Simulation summary

## face-centered cubic Ag (100)/monoclinic Pb2O3 (10-1) interface
r2SCAN+rVV10 results
shortest film–substrate distance: 2.23 angstrom
interface dipole potential: -0.664 eV

## Pm-3m PdCu3(100) on Fm-3m PbS(100)
r2SCAN+rVV10 results
shortest film–substrate distance: 2.45 angstrom
interface dipole potential: 1.02 eV

## Fm-3m LaBi(100) on Pm-3m BaSnO3(100)
r2SCAN+rVV10 results
shortest film–substrate distance: 2.58 angstrom
interface dipole potential: -0.130 eV

## P63/mmc C(0001) on Fm-3m TbN(100)
r2SCAN+rVV10 results
shortest film–substrate distance: 3.31 angstrom
interface dipole potential: 0.801 eV

## Fdd2 Y3Ge5(011) on P-421m BaTe3(001)
r2SCAN+rVV10 results
shortest film–substrate distance: 2.62 angstrom
interface dipole potential: -0.790 eV

## fluorite-type PrH2 (111)/orthorhombic Bi2O2S (021) interface
r2SCAN+rVV10 results
shortest film–substrate distance: 2.42 angstrom
interface dipole potential: -0.437 eV

## cubic BaNbO3 (100)/spinel ZnRh2O4 (100) interface
r2SCAN+rVV10 results
shortest film–substrate distance: 1.89 angstrom
interface dipole potential: -1.91 eV

## tetragonal MoSi2 (001)/anti-bixbyite Mg3P2 (110) interface
r2SCAN+rVV10 results
shortest film–substrate distance: 2.27 angstrom
interface dipole potential: 0.926 eV

## cubic SrHg (110)/rhombohedral MgAl2Se4 (0001) interface
r2SCAN+rVV10 results
shortest film–substrate distance: 3.20 angstrom
interface dipole potential: -0.231 eV

## cubic LaZn (110)/SiC (110) [F-43m] interface
r2SCAN+rVV10 results
shortest film–substrate distance: 2.12 angstrom
interface dipole potential: -1.96 eV

## Fm-3m Al(111) on Pm-3m Sr3BiN(110)
r2SCAN+rVV10 results
shortest film–substrate distance: 3.04 angstrom
interface dipole potential: 2.11 eV

## Fm-3m Cu(100) on P63mc GaN(11-20)
r2SCAN+rVV10 results
shortest film–substrate distance: 2.02 angstrom
interface dipole potential: -0.00147 eV